First-principles data

According to PBEsol ΔSCF on r2SCAN geometries, interstitial O next to interstitial O in InGaZnO4 (P2/m) (Ga and Zn ordered in rows, charge -2, on the O site with 2 Ga at 1.89 to 1.90 Å and 2 Zn at 1.99 to 2.34 Å, atom: Ga with 6 O at 1.85 to 2.25 Å, 1.9 Å from the defect) (remark: such values missed their lab check, which had only other elements) has a core-level Ga 2p binding-energy shift (relative to the perfect crystal) of -1.32 eV.

At the r2SCAN ΔSCF on HSE06 geometries level, a Ga atom (bonded to 3 N at 2.02 to 2.06 Å and 1 Si at 2.62 Å; 1.6 Å from the defect's centre; 0.3 Å into the GaN from the interface at the Ga face (0001) of GaN) at an O vacancy (charge 0; 1.2 Å into the amorphous SiO2 from the interface at the Ga face (0001) of GaN) in a stack of SiO2 on the polar faces of GaN (remark: atoms' shifts narrowly missed their lab check; one small model of the interface) shows a core-level Ga 2p binding-energy shift (relative to the same atom without the defect) of -0.18 eV.

According to PBEsol ΔSCF on HSE06 geometries, a Ga atom (bonded to 4 N at 1.95 to 1.97 Å; 3.7 Å from the defect's centre; 1.6 Å into the GaN from the interface at the N face (000-1) of GaN) at interstitial H (charge +1; 2.3 Å into the GaN from the interface at the N face (000-1) of GaN) in a stack of Al$_2$O$_3$ on (0001)-oriented GaN (remark: atoms' shifts narrowly missed their lab check; one small model of the interface; the glass has partly ordered) has a core-level Ga 2p binding-energy shift (relative to the mean line inside the GaN without the defect) of 0.56 eV, an initial-state part of the Ga 2p shift (relative to the mean line inside the GaN without the defect) of 0.47 eV and a final-state (screening) part of the Ga 2p shift (relative to the mean line inside the GaN without the defect) of 0.09 eV.

At the HSE06 ΔSCF on r2SCAN geometries level, a random atom in a-InGaZnO (In:Ga:Zn = 1:2:1) (defect-free) (remark: not checked against measurements; a learned potential made the glass) shows a core-level Ga 2p binding-energy shift (relative to its element's mean in the defect-free film, mean over 8 sites) of 0.09 eV, a core-level Ga 2p binding-energy shift (relative to its element's mean in the defect-free film, lowest of 8 sites) of -0.07 eV, a core-level Ga 2p binding-energy shift (relative to its element's mean in the defect-free film, highest of 8 sites) of 0.34 eV, a scatter (1σ) of the core-level Ga 2p binding-energy shift (over 8 sites) of 0.16 eV, a core-level In 3d binding-energy shift (relative to its element's mean in the defect-free film, mean over 8 sites) of 0.05 eV and a core-level In 3d binding-energy shift (relative to its element's mean in the defect-free film, lowest of 8 sites) of -0.58 eV.

According to r2SCAN ΔSCF, a Ga atom (neighbours O at 1.84, 1.85, 1.89, 1.95 and 2.28 Å; nearest metal Ga at 2.90 Å; 2.37 Å from the defect) at interstitial H (charge +1; as a hydroxyl; nearest metals Ga at 2.4 Å, Zn at 2.5 Å, Zn at 2.5 Å, Ga at 2.7 Å and Ga at 2.8 Å) in amorphous Ga-Zn mixed oxide with a molar Ga-to-Zn ratio of 2:1 (remark: not checked against measurements; a learned potential made the glass; without the cell's charged background, about 0.2 eV higher per unit of positive charge) has a core-level Ga 2p binding-energy shift (relative to its element's mean in the defect-free film) of 0.67 eV.

According to LAK ΔSCF on r2SCAN geometries, a Ga atom (neighbours O at 1.83, 1.85, 1.97 and 2.23 Å; H at 1.56 Å; nearest metal Zn at 3.02 Å; 1.56 Å from the defect) at an O vacancy holding two H (charge 0; as two H on metals; the missing O was bonded to 2 Ga and 1 Zn; nearest metals Ga at 1.9 Å, Ga at 2.0 Å, Zn at 2.2 Å, Ga at 3.1 Å and Ga at 3.2 Å) in a-InGaZnO (In:Ga:Zn = 1:3:2) (remark: not checked against measurements; a learned potential made the glass) has a core-level Ga 2p binding-energy shift (relative to its element's mean in the defect-free film) of -0.36 eV.

According to r2SCAN ΔSCF, antisite gallium on the nitrogen sublattice (GaN) in wurtzite GaN (charge -2, atom: Ga with 4 Ga at 2.18 Å, part of the defect) (remark: such values missed their lab check, which had only other elements) has a core-level Ga 2p binding-energy shift (relative to the perfect crystal) of -3.42 eV, an initial-state part of the Ga 2p shift (relative to the perfect crystal) of -2.08 eV and a final-state (screening) part of the Ga 2p shift (relative to the perfect crystal) of -1.34 eV.

According to LAK ΔSCF on r2SCAN geometries, a metal with a share of the trapped electrons at an O vacancy (charge 0) in a-InGaZnO (In:Ga:Zn = 2:1:2) (remark: not checked against measurements; a learned potential made the glass; some sites may ionize in a larger cell) has a core-level Ga 2p binding-energy shift (relative to its element's mean in the defect-free film, mean over 11 sites where that is Ga) of -0.27 eV, a core-level Ga 2p binding-energy shift (relative to its element's mean in the defect-free film, lowest of 11 sites where that is Ga) of -0.96 eV, a core-level Ga 2p binding-energy shift (relative to its element's mean in the defect-free film, highest of 11 sites where that is Ga) of 0.13 eV, a scatter (1σ) of the core-level Ga 2p binding-energy shift (over 11 sites where that is Ga) of 0.30 eV, a core-level Ga 2p binding-energy shift (relative to its element's mean in the defect-free film, mean over the 8 sites where it's bonded to 3 O) of -0.32 eV and a core-level Ga 2p binding-energy shift (relative to its element's mean in the defect-free film, mean over the 3 sites where it's bonded to 4 O) of -0.16 eV.